Relaxed structures from a DFT study of the reaction Si-H* + AlMe2Cl → Si-Me* + AlHMeCl (ligand's swap with surface hydrogen) on Si(100)-(2×1), with one H on each dimer atom

They can include metastable forms, forms that only their symmetry keeps from distorting, and reference structures, such as a clean host or a free molecule. Many lattices were held, and may come from another functional. Learned potentials proposed many of the starting structures, and made any amorphous part.

A slab (1 Al, 2 C, 1 Cl, 30 H and 56 Si atoms), relaxed in r2SCAN+rVV10 with the first 32 atoms held:
90
Lattice="10.8715 0 0 0 10.8715 0 0 0 27.5" pbc="T T F"
H 0.806 0.806 6.006
H 6.239 0.804 6
H 1.912 1.912 6.006
H 7.35 1.914 6
H 3.524 3.524 6.006
H 8.957 3.522 6
H 4.63 4.63 6.006
H 10.068 4.632 6
H 0.804 6.239 6
H 6.242 6.242 6.006
H 7.348 7.348 6.006
H 1.914 7.35 6
H 3.522 8.957 6
H 8.959 8.959 6.006
H 4.632 10.068 6
H 10.066 10.066 6.006
Si 0 0 6.928
Si 5.436 0 6.928
Si 2.718 2.718 6.928
Si 8.154 2.718 6.928
Si 0 5.436 6.928
Si 5.436 5.436 6.928
Si 2.718 8.154 6.928
Si 8.154 8.154 6.928
Si 4.077 1.359 8.287
Si 9.513 1.359 8.287
Si 1.359 4.077 8.287
Si 6.795 4.077 8.287
Si 4.077 6.795 8.287
Si 9.513 6.795 8.287
Si 1.359 9.513 8.287
Si 6.795 9.513 8.287
Si 8.128 0.022 9.643
Si 5.458 2.692 9.642
Si 10.849 2.741 9.642
Si 8.176 5.417 9.64
Si 2.695 5.457 9.642
Si 0.022 8.129 9.643
Si 5.413 8.18 9.643
Si 2.744 10.85 9.64
Si 1.368 1.363 10.911
Si 4.074 4.071 10.915
Si 6.795 6.799 10.915
Si 9.508 9.509 10.916
Si 6.787 1.352 11.084
Si 9.51 4.078 11.076
Si 1.361 6.795 11.081
Si 4.08 9.519 11.083
Si 2.723 2.713 12.241
Si 5.436 5.433 12.219
Si 8.146 8.157 12.242
Si 0.011 10.868 12.213
Si 5.427 0.005 12.503
Si 8.142 2.722 12.468
Si 0 5.432 12.476
Si 2.726 8.157 12.476
Si 9.6 1.299 13.684
Si 1.432 4.002 13.72
Si 6.71 4.151 13.713
Si 4.156 6.715 13.706
Si 9.435 6.859 13.717
Si 1.295 9.595 13.711
Si 3.998 1.441 13.756
Si 6.842 9.422 13.75
Si 8.704 10.34 14.845
Si 0.498 2.213 14.935
Si 3.217 4.942 14.933
Si 7.65 5.925 14.936
Si 10.393 8.639 14.923
Si 2.196 0.51 14.954
Si 4.923 3.247 14.952
Si 5.937 7.611 14.956
H 0.09 2.585 16.322
H 2.84 5.333 16.323
H 8.029 5.539 16.327
H 10.738 8.304 16.335
H 8.453 10.814 16.267
H 2.521 0.125 16.355
H 5.309 2.927 16.353
H 5.54 7.93 16.353
Cl 5.453 10.86 16.935
H 7.852 8.16 17.584
H 8.026 2.29 17.815
Al 7.39 10.68 17.846
C 7.887 8.883 18.407
C 8.102 1.479 18.546
H 9.152 1.395 18.846
H 8.897 8.852 18.829
H 7.199 8.51 19.174
H 7.536 1.797 19.43

A slab (1 Al, 2 C, 1 Cl, 30 H and 56 Si atoms), relaxed in r2SCAN+rVV10 with the first 32 atoms held:
90
Lattice="10.8715 0 0 0 10.8715 0 0 0 27.5" pbc="T T F"
H 0.806 0.806 6.006
H 6.239 0.804 6
H 1.912 1.912 6.006
H 7.35 1.914 6
H 3.524 3.524 6.006
H 8.957 3.522 6
H 4.63 4.63 6.006
H 10.068 4.632 6
H 0.804 6.239 6
H 6.242 6.242 6.006
H 7.348 7.348 6.006
H 1.914 7.35 6
H 3.522 8.957 6
H 8.959 8.959 6.006
H 4.632 10.068 6
H 10.066 10.066 6.006
Si 0 0 6.928
Si 5.436 0 6.928
Si 2.718 2.718 6.928
Si 8.154 2.718 6.928
Si 0 5.436 6.928
Si 5.436 5.436 6.928
Si 2.718 8.154 6.928
Si 8.154 8.154 6.928
Si 4.077 1.359 8.287
Si 9.513 1.359 8.287
Si 1.359 4.077 8.287
Si 6.795 4.077 8.287
Si 4.077 6.795 8.287
Si 9.513 6.795 8.287
Si 1.359 9.513 8.287
Si 6.795 9.513 8.287
Si 8.127 0.025 9.644
Si 5.46 2.693 9.646
Si 10.848 2.739 9.637
Si 8.174 5.414 9.644
Si 2.696 5.457 9.641
Si 0.02 8.132 9.642
Si 5.416 8.18 9.638
Si 2.746 10.85 9.643
Si 1.356 1.358 10.91
Si 4.077 4.076 10.918
Si 6.798 6.807 10.916
Si 9.508 9.514 10.916
Si 6.792 1.357 11.091
Si 9.5 4.059 11.074
Si 1.36 6.794 11.074
Si 4.098 9.525 11.08
Si 10.867 0.003 12.224
Si 2.713 2.714 12.23
Si 5.436 5.447 12.224
Si 8.148 8.166 12.243
Si 8.155 2.698 12.499
Si 10.86 5.42 12.451
Si 2.733 8.165 12.452
Si 5.458 10.867 12.514
Si 9.581 1.249 13.744
Si 3.98 1.414 13.732
Si 1.409 3.997 13.701
Si 6.729 4.167 13.714
Si 4.158 6.746 13.704
Si 9.438 6.846 13.689
Si 1.3 9.586 13.681
Si 6.906 9.45 13.782
Si 4.86 3.291 14.835
Si 2.182 0.495 14.945
Si 0.496 2.208 14.933
Si 3.169 4.984 14.901
Si 7.648 5.955 14.939
Si 10.415 8.607 14.877
Si 5.941 7.651 14.953
Si 8.736 10.315 15.017
H 6.899 1.444 15.397
H 2.519 0.099 16.338
H 0.13 2.595 16.329
H 5.121 3.062 16.332
H 2.829 5.325 16.313
H 8.037 5.58 16.329
H 10.82 8.213 16.262
H 5.555 7.998 16.352
Al 6.417 1.822 16.872
C 8.578 10.603 16.886
H 8.792 0.772 17.148
H 7.591 10.321 17.264
H 9.312 9.987 17.413
H 8.265 3.456 17.573
Cl 5.059 0.409 17.703
C 7.412 2.985 18.072
H 6.789 3.785 18.484
H 7.798 2.41 18.921

A slab (1 Al, 2 C, 1 Cl, 30 H and 56 Si atoms), relaxed in r2SCAN+rVV10 with the first 32 atoms held:
90
Lattice="10.8715 0 0 0 10.8715 0 0 0 27.5" pbc="T T F"
H 0.806 0.806 6.005
H 6.239 0.804 6
H 1.912 1.912 6.005
H 7.35 1.914 6
H 3.524 3.524 6.005
H 8.957 3.522 6
H 4.63 4.63 6.005
H 10.068 4.632 6
H 0.804 6.239 6
H 6.242 6.242 6.005
H 7.348 7.348 6.005
H 1.914 7.35 6
H 3.522 8.957 6
H 8.959 8.959 6.005
H 4.632 10.068 6
H 10.066 10.066 6.005
Si 0 0 6.928
Si 5.436 0 6.928
Si 2.718 2.718 6.928
Si 8.154 2.718 6.928
Si 0 5.436 6.928
Si 5.436 5.436 6.928
Si 2.718 8.154 6.928
Si 8.154 8.154 6.928
Si 4.077 1.359 8.287
Si 9.513 1.359 8.287
Si 1.359 4.077 8.287
Si 6.795 4.077 8.287
Si 4.077 6.795 8.287
Si 9.513 6.795 8.287
Si 1.359 9.513 8.287
Si 6.795 9.513 8.287
Si 8.13 0.026 9.642
Si 5.461 2.695 9.643
Si 10.845 2.741 9.641
Si 8.177 5.41 9.64
Si 2.697 5.457 9.642
Si 0.023 8.131 9.642
Si 5.414 8.176 9.64
Si 2.74 10.849 9.64
Si 1.357 1.36 10.912
Si 4.081 4.077 10.916
Si 6.791 6.789 10.911
Si 9.513 9.516 10.914
Si 6.801 1.365 11.086
Si 9.504 4.07 11.082
Si 1.358 6.792 11.078
Si 4.08 9.516 11.075
Si 10.87 0.005 12.234
Si 2.718 2.716 12.222
Si 5.444 5.427 12.236
Si 8.154 8.149 12.218
Si 5.434 0.011 12.476
Si 8.147 2.724 12.504
Si 10.867 5.425 12.471
Si 2.725 8.153 12.467
Si 9.605 1.306 13.741
Si 4.001 1.443 13.719
Si 1.43 3.995 13.71
Si 4.152 6.721 13.707
Si 9.429 6.855 13.705
Si 6.852 9.426 13.704
Si 1.299 9.589 13.705
Si 6.711 4.154 13.757
Si 8.702 10.315 14.844
Si 2.226 0.497 14.936
Si 3.205 4.944 14.922
Si 5.935 7.646 14.935
Si 10.397 8.624 14.909
Si 0.537 2.206 14.957
Si 4.897 3.241 14.95
Si 7.643 5.956 14.951
H 2.605 0.11 16.326
H 2.822 5.327 16.313
H 5.552 8.035 16.324
H 10.732 8.286 16.323
H 8.364 10.565 16.304
H 0.202 2.584 16.357
H 5.198 2.878 16.359
H 8.032 5.638 16.352
H 5.48 0.222 16.606
Cl 8.104 2.718 16.846
C 5.868 0.197 17.631
Al 7.719 0.797 17.721
H 5.757 10.043 18
H 5.207 0.834 18.231
H 10.092 0.43 18.581
C 9.091 0.202 18.963
H 9.041 9.997 19.153
H 8.998 0.706 19.932

A slab (1 Al, 2 C, 1 Cl, 30 H and 56 Si atoms), relaxed in r2SCAN+rVV10 with the first 32 atoms held:
90
Lattice="10.8715 0 0 0 10.8715 0 0 0 27.5" pbc="T T F"
H 0.806 0.806 6.005
H 6.239 0.804 6
H 1.912 1.912 6.005
H 7.35 1.914 6
H 3.524 3.524 6.005
H 8.957 3.522 6
H 4.63 4.63 6.005
H 10.068 4.632 6
H 0.804 6.239 6
H 6.242 6.242 6.005
H 7.348 7.348 6.005
H 1.914 7.35 6
H 3.522 8.957 6
H 8.959 8.959 6.005
H 4.632 10.068 6
H 10.066 10.066 6.005
Si 0 0 6.928
Si 5.436 0 6.928
Si 2.718 2.718 6.928
Si 8.154 2.718 6.928
Si 0 5.436 6.928
Si 5.436 5.436 6.928
Si 2.718 8.154 6.928
Si 8.154 8.154 6.928
Si 4.077 1.359 8.287
Si 9.513 1.359 8.287
Si 1.359 4.077 8.287
Si 6.795 4.077 8.287
Si 4.077 6.795 8.287
Si 9.513 6.795 8.287
Si 1.359 9.513 8.287
Si 6.795 9.513 8.287
Si 8.13 0.025 9.643
Si 5.461 2.695 9.643
Si 10.846 2.741 9.641
Si 8.177 5.411 9.641
Si 2.697 5.457 9.642
Si 0.023 8.131 9.642
Si 5.414 8.177 9.64
Si 2.74 10.85 9.64
Si 1.357 1.36 10.913
Si 4.08 4.077 10.915
Si 6.793 6.791 10.912
Si 9.513 9.516 10.915
Si 6.799 1.363 11.086
Si 9.505 4.07 11.081
Si 1.359 6.793 11.078
Si 4.081 9.517 11.076
Si 10.869 0.006 12.234
Si 2.719 2.716 12.224
Si 5.444 5.429 12.233
Si 8.155 8.15 12.222
Si 5.433 0.01 12.481
Si 8.147 2.722 12.5
Si 10.868 5.426 12.471
Si 2.725 8.155 12.468
Si 9.602 1.305 13.742
Si 3.999 1.444 13.724
Si 1.431 3.997 13.709
Si 6.712 4.153 13.749
Si 4.154 6.721 13.707
Si 9.432 6.854 13.706
Si 6.854 9.425 13.712
Si 1.299 9.591 13.706
Si 2.22 0.501 14.939
Si 4.901 3.245 14.947
Si 3.207 4.945 14.922
Si 7.649 5.947 14.95
Si 5.941 7.637 14.937
Si 10.399 8.625 14.91
Si 8.702 10.316 14.853
Si 0.531 2.211 14.957
H 2.591 0.113 16.33
H 5.432 0.173 16.327
H 2.825 5.328 16.313
H 8.034 5.613 16.348
H 5.56 8.015 16.328
H 10.737 8.285 16.323
H 8.387 10.573 16.319
H 0.191 2.591 16.354
H 5.218 2.897 16.355
Cl 8.095 2.641 17.002
C 5.687 0.175 17.394
Al 7.537 0.697 17.717
H 5.479 10.044 17.783
H 4.987 0.866 17.878
H 9.712 0.262 19.015
H 8.664 9.708 19.066
C 8.673 10.803 19.098
H 8.32 0.221 20.095

A slab (1 Al, 2 C, 1 Cl, 30 H and 56 Si atoms), relaxed in r2SCAN+rVV10 with the first 32 atoms held:
90
Lattice="10.8715 0 0 0 10.8715 0 0 0 27.5" pbc="T T F"
H 0.806 0.806 6.005
H 6.239 0.804 6
H 1.912 1.912 6.005
H 7.35 1.914 6
H 3.524 3.524 6.005
H 8.957 3.522 6
H 4.63 4.63 6.005
H 10.068 4.632 6
H 0.804 6.239 6
H 6.242 6.242 6.005
H 7.348 7.348 6.005
H 1.914 7.35 6
H 3.522 8.957 6
H 8.959 8.959 6.005
H 4.632 10.068 6
H 10.066 10.066 6.005
Si 0 0 6.928
Si 5.436 0 6.928
Si 2.718 2.718 6.928
Si 8.154 2.718 6.928
Si 0 5.436 6.928
Si 5.436 5.436 6.928
Si 2.718 8.154 6.928
Si 8.154 8.154 6.928
Si 4.077 1.359 8.287
Si 9.513 1.359 8.287
Si 1.359 4.077 8.287
Si 6.795 4.077 8.287
Si 4.077 6.795 8.287
Si 9.513 6.795 8.287
Si 1.359 9.513 8.287
Si 6.795 9.513 8.287
Si 8.128 0.022 9.642
Si 5.457 2.692 9.641
Si 10.849 2.742 9.641
Si 8.176 5.417 9.641
Si 2.695 5.457 9.642
Si 0.021 8.13 9.642
Si 5.413 8.18 9.643
Si 2.745 10.848 9.64
Si 1.368 1.363 10.91
Si 4.074 4.071 10.914
Si 6.795 6.8 10.916
Si 9.507 9.509 10.915
Si 6.787 1.351 11.083
Si 9.511 4.08 11.075
Si 1.36 6.796 11.079
Si 4.081 9.518 11.084
Si 2.724 2.712 12.239
Si 5.436 5.432 12.218
Si 8.146 8.16 12.244
Si 0.011 10.866 12.21
Si 5.427 0.005 12.503
Si 8.142 2.723 12.466
Si 0 5.435 12.477
Si 2.724 8.156 12.476
Si 9.602 1.301 13.679
Si 1.433 4.002 13.717
Si 6.711 4.15 13.712
Si 4.156 6.713 13.705
Si 9.434 6.863 13.72
Si 1.293 9.596 13.711
Si 3.998 1.44 13.755
Si 6.842 9.424 13.753
Si 8.701 10.349 14.848
Si 0.499 2.214 14.933
Si 3.22 4.939 14.93
Si 7.65 5.924 14.936
Si 10.39 8.645 14.927
Si 2.196 0.51 14.953
Si 4.926 3.244 14.953
Si 5.936 7.61 14.956
H 0.09 2.587 16.319
H 2.842 5.33 16.32
H 8.029 5.534 16.326
H 10.741 8.31 16.337
H 8.443 10.838 16.265
H 2.522 0.126 16.353
H 5.312 2.922 16.353
H 5.535 7.927 16.351
Cl 5.457 10.843 16.964
H 7.891 8.134 17.459
Al 7.397 10.628 17.857
H 7.966 2.255 17.992
C 7.918 8.811 18.32
C 8.117 1.386 18.641
H 8.931 8.772 18.735
H 9.189 1.304 18.848
H 7.241 8.383 19.069
H 7.62 1.609 19.592

A slab (1 Al, 2 C, 1 Cl, 30 H and 56 Si atoms), relaxed in r2SCAN+rVV10 with the first 32 atoms held:
90
Lattice="10.8715 0 0 0 10.8715 0 0 0 27.5" pbc="T T F"
H 0.806 0.806 6.006
H 6.239 0.804 6
H 1.912 1.912 6.006
H 7.35 1.914 6
H 3.524 3.524 6.006
H 8.957 3.522 6
H 4.63 4.63 6.006
H 10.068 4.632 6
H 0.804 6.239 6
H 6.242 6.242 6.006
H 7.348 7.348 6.006
H 1.914 7.35 6
H 3.522 8.957 6
H 8.959 8.959 6.006
H 4.632 10.068 6
H 10.066 10.066 6.006
Si 0 0 6.928
Si 5.436 0 6.928
Si 2.718 2.718 6.928
Si 8.154 2.718 6.928
Si 0 5.436 6.928
Si 5.436 5.436 6.928
Si 2.718 8.154 6.928
Si 8.154 8.154 6.928
Si 4.077 1.359 8.287
Si 9.513 1.359 8.287
Si 1.359 4.077 8.287
Si 6.795 4.077 8.287
Si 4.077 6.795 8.287
Si 9.513 6.795 8.287
Si 1.359 9.513 8.287
Si 6.795 9.513 8.287
Si 8.13 0.025 9.643
Si 5.461 2.694 9.643
Si 10.846 2.741 9.641
Si 8.177 5.411 9.641
Si 2.697 5.457 9.642
Si 0.024 8.131 9.643
Si 5.414 8.177 9.64
Si 2.74 10.85 9.641
Si 1.357 1.36 10.913
Si 4.08 4.076 10.915
Si 6.792 6.79 10.911
Si 9.513 9.516 10.915
Si 6.8 1.363 11.086
Si 9.505 4.07 11.082
Si 1.359 6.792 11.078
Si 4.08 9.517 11.076
Si 10.869 0.006 12.234
Si 2.719 2.716 12.224
Si 5.444 5.428 12.233
Si 8.154 8.148 12.22
Si 5.433 0.01 12.481
Si 8.147 2.722 12.501
Si 10.869 5.426 12.471
Si 2.726 8.154 12.468
Si 9.603 1.305 13.742
Si 4 1.443 13.725
Si 1.431 3.996 13.709
Si 6.712 4.153 13.75
Si 4.154 6.72 13.707
Si 9.431 6.853 13.705
Si 6.853 9.423 13.709
Si 1.299 9.59 13.705
Si 8.702 10.314 14.848
Si 2.221 0.499 14.939
Si 4.901 3.244 14.949
Si 3.207 4.944 14.922
Si 5.94 7.637 14.937
Si 10.398 8.623 14.908
Si 0.533 2.21 14.957
Si 7.648 5.947 14.95
H 2.594 0.11 16.33
H 2.824 5.327 16.312
H 8.036 5.615 16.349
H 5.558 8.018 16.327
H 10.734 8.285 16.322
H 8.382 10.563 16.313
H 5.435 0.204 16.363
H 0.195 2.592 16.355
H 5.217 2.894 16.357
Cl 8.108 2.645 16.984
C 5.713 0.179 17.424
Al 7.568 0.7 17.712
H 5.514 10.039 17.791
H 5.023 0.858 17.939
H 9.806 0.12 18.819
C 8.752 10.829 19.065
H 8.6 9.753 19.196
H 8.575 0.43 20.038

A slab (1 C, 26 H and 56 Si atoms), relaxed in r2SCAN+rVV10 with the first 32 atoms held:
83
Lattice="10.8715 0 0 0 10.8715 0 0 0 27.5" pbc="T T F"
H 0.806 0.806 6.005
H 6.239 0.804 6
H 1.912 1.912 6.005
H 7.35 1.914 6
H 3.524 3.524 6.005
H 8.957 3.522 6
H 4.63 4.63 6.005
H 10.068 4.632 6
H 0.804 6.239 6
H 6.242 6.242 6.005
H 7.348 7.348 6.005
H 1.914 7.35 6
H 3.522 8.957 6
H 8.959 8.959 6.005
H 4.632 10.068 6
H 10.066 10.066 6.005
Si 0 0 6.928
Si 5.436 0 6.928
Si 2.718 2.718 6.928
Si 8.154 2.718 6.928
Si 0 5.436 6.928
Si 5.436 5.436 6.928
Si 2.718 8.154 6.928
Si 8.154 8.154 6.928
Si 4.077 1.359 8.287
Si 9.513 1.359 8.287
Si 1.359 4.077 8.287
Si 6.795 4.077 8.287
Si 4.077 6.795 8.287
Si 9.513 6.795 8.287
Si 1.359 9.513 8.287
Si 6.795 9.513 8.287
Si 8.13 0.023 9.641
Si 5.459 2.694 9.641
Si 10.848 2.742 9.642
Si 8.177 5.412 9.641
Si 2.694 5.459 9.641
Si 0.024 8.13 9.641
Si 5.412 8.177 9.642
Si 2.741 10.848 9.642
Si 1.358 1.358 10.913
Si 4.077 4.077 10.913
Si 6.796 6.795 10.912
Si 9.513 9.511 10.911
Si 6.795 1.359 11.081
Si 9.512 4.076 11.081
Si 1.359 6.794 11.081
Si 4.076 9.512 11.081
Si 2.718 2.717 12.226
Si 5.437 5.436 12.226
Si 8.156 8.153 12.226
Si -0.001 10.869 12.226
Si 8.156 2.716 12.481
Si -0.001 5.435 12.481
Si 2.718 8.153 12.482
Si 5.438 10.869 12.48
Si 9.584 1.27 13.718
Si 4 1.434 13.717
Si 1.435 3.999 13.718
Si 6.719 4.154 13.717
Si 4.155 6.717 13.718
Si 9.438 6.872 13.72
Si 6.882 9.44 13.717
Si 1.279 9.587 13.719
Si 2.208 0.506 14.933
Si 0.503 2.206 14.93
Si 4.928 3.226 14.932
Si 3.226 4.928 14.935
Si 7.646 5.944 14.934
Si 5.946 7.649 14.93
Si 10.355 8.67 14.934
Si 8.648 10.375 14.969
H 2.584 0.131 16.329
H 0.131 2.584 16.327
H 5.304 2.849 16.328
H 2.852 5.303 16.331
H 8.019 5.568 16.33
H 5.567 8.022 16.327
H 10.737 8.29 16.328
H 7.375 0.758 16.697
C 8.156 10.862 16.722
H 9.013 0.394 17.268
H 7.77 10 17.273

A slab (1 C, 26 H and 56 Si atoms), relaxed in r2SCAN+rVV10 with the first 32 atoms held:
83
Lattice="10.8715 0 0 0 10.8715 0 0 0 27.5" pbc="T T F"
H 0.806 0.806 6.005
H 6.239 0.804 6
H 1.912 1.912 6.005
H 7.35 1.914 6
H 3.524 3.524 6.005
H 8.957 3.522 6
H 4.63 4.63 6.005
H 10.068 4.632 6
H 0.804 6.239 6
H 6.242 6.242 6.005
H 7.348 7.348 6.005
H 1.914 7.35 6
H 3.522 8.957 6
H 8.959 8.959 6.005
H 4.632 10.068 6
H 10.066 10.066 6.005
Si 0 0 6.928
Si 5.436 0 6.928
Si 2.718 2.718 6.928
Si 8.154 2.718 6.928
Si 0 5.436 6.928
Si 5.436 5.436 6.928
Si 2.718 8.154 6.928
Si 8.154 8.154 6.928
Si 4.077 1.359 8.287
Si 9.513 1.359 8.287
Si 1.359 4.077 8.287
Si 6.795 4.077 8.287
Si 4.077 6.795 8.287
Si 9.513 6.795 8.287
Si 1.359 9.513 8.287
Si 6.795 9.513 8.287
Si 8.13 0.023 9.641
Si 5.459 2.694 9.641
Si 10.848 2.742 9.641
Si 8.177 5.412 9.641
Si 2.694 5.459 9.642
Si 0.024 8.13 9.641
Si 5.412 8.177 9.641
Si 2.741 10.848 9.641
Si 1.359 1.359 10.913
Si 4.077 4.076 10.913
Si 6.796 6.795 10.912
Si 9.513 9.512 10.911
Si 6.794 1.359 11.081
Si 9.512 4.077 11.081
Si 1.359 6.795 11.081
Si 4.076 9.512 11.081
Si 2.718 2.717 12.227
Si 5.437 5.436 12.226
Si 8.156 8.153 12.226
Si 0 10.869 12.225
Si 8.155 2.717 12.48
Si -0.001 5.436 12.481
Si 2.718 8.154 12.482
Si 5.437 10.869 12.48
Si 9.584 1.271 13.716
Si 3.999 1.433 13.718
Si 1.435 3.999 13.719
Si 6.719 4.154 13.717
Si 4.155 6.717 13.718
Si 9.437 6.873 13.72
Si 6.88 9.44 13.717
Si 1.279 9.588 13.718
Si 2.206 0.506 14.934
Si 0.503 2.207 14.929
Si 4.928 3.226 14.933
Si 3.225 4.928 14.936
Si 7.646 5.944 14.934
Si 5.945 7.648 14.93
Si 10.355 8.671 14.933
Si 8.649 10.376 14.966
H 2.576 0.132 16.331
H 0.131 2.584 16.326
H 5.306 2.849 16.329
H 2.852 5.304 16.332
H 8.019 5.57 16.331
H 5.566 8.019 16.327
H 10.737 8.291 16.327
H 7.36 0.738 16.697
C 8.164 10.868 16.718
H 9.018 0.432 17.246
H 7.815 10 17.285

A slab (1 C, 26 H and 56 Si atoms), relaxed in r2SCAN+rVV10 with the first 32 atoms held:
83
Lattice="10.8715 0 0 0 10.8715 0 0 0 27.5" pbc="T T F"
H 0.806 0.806 6.006
H 6.239 0.804 6
H 1.912 1.912 6.006
H 7.35 1.914 6
H 3.524 3.524 6.006
H 8.957 3.522 6
H 4.63 4.63 6.006
H 10.068 4.632 6
H 0.804 6.239 6
H 6.242 6.242 6.006
H 7.348 7.348 6.006
H 1.914 7.35 6
H 3.522 8.957 6
H 8.959 8.959 6.006
H 4.632 10.068 6
H 10.066 10.066 6.006
Si 0 0 6.928
Si 5.436 0 6.928
Si 2.718 2.718 6.928
Si 8.154 2.718 6.928
Si 0 5.436 6.928
Si 5.436 5.436 6.928
Si 2.718 8.154 6.928
Si 8.154 8.154 6.928
Si 4.077 1.359 8.287
Si 9.513 1.359 8.287
Si 1.359 4.077 8.287
Si 6.795 4.077 8.287
Si 4.077 6.795 8.287
Si 9.513 6.795 8.287
Si 1.359 9.513 8.287
Si 6.795 9.513 8.287
Si 8.131 0.023 9.642
Si 5.46 2.694 9.641
Si 10.849 2.741 9.642
Si 8.178 5.413 9.642
Si 2.695 5.459 9.642
Si 0.024 8.13 9.642
Si 5.413 8.177 9.641
Si 2.742 10.848 9.642
Si 1.359 1.358 10.914
Si 4.077 4.076 10.914
Si 6.796 6.795 10.913
Si 9.513 9.512 10.913
Si 6.795 1.359 11.081
Si 9.513 4.076 11.081
Si 1.36 6.795 11.082
Si 4.077 9.512 11.08
Si 2.718 2.717 12.227
Si 5.438 5.434 12.227
Si 8.156 8.153 12.227
Si 0.001 10.869 12.227
Si 8.157 2.716 12.481
Si 0 5.435 12.481
Si 2.719 8.153 12.482
Si 5.438 10.868 12.48
Si 9.586 1.272 13.719
Si 4 1.432 13.718
Si 1.436 3.999 13.719
Si 6.721 4.153 13.719
Si 4.156 6.716 13.718
Si 9.438 6.871 13.719
Si 6.881 9.44 13.72
Si 1.281 9.586 13.719
Si 2.208 0.506 14.935
Si 0.505 2.208 14.932
Si 4.93 3.223 14.933
Si 3.227 4.927 14.936
Si 7.647 5.944 14.936
Si 5.946 7.648 14.932
Si 10.356 8.667 14.931
Si 8.652 10.374 14.968
H 2.582 0.132 16.332
H 0.133 2.586 16.328
H 5.309 2.844 16.327
H 2.851 5.303 16.331
H 8.021 5.57 16.333
H 5.567 8.019 16.329
H 10.74 8.285 16.324
H 7.469 0.818 16.719
C 8.174 10.853 16.727
H 7.703 10.01 17.239
H 9.054 0.281 17.3

A free molecule (1 Al, 1 C, 1 Cl and 4 H atoms), relaxed in r2SCAN+rVV10:
7
pbc="F F F"
H -2.058 -0.467 -1.065
Al -0.562 -0.595 -0.586
C 0.377 0.653 0.55
H 0.763 0.145 1.44
H -0.251 1.484 0.881
H 1.248 1.071 0.034
Cl 0.483 -2.291 -1.253
